bare ruthenium(0001), RuO4 adsorbed on a full inhibitor layer of trichloro(propyl)silane (bound by Si(nPr)Cl3 → SiC3H7Cl* + 2 Cl*; 1.3 per nm²), less one molecule per cell,, 1.57 nm² cell by r²SCAN+rVV10 -> shortest oxygen–ruthenium distance, from the molecule to the surface 1.90 Å, smallest adsorbate–substrate Ru–Ru separation 2.55 Å, h(Ru) of the precursor above the uppermost heavy atom of the unperturbed layer -1.1 Å, Bader net charge of the adsorbate -1.56 e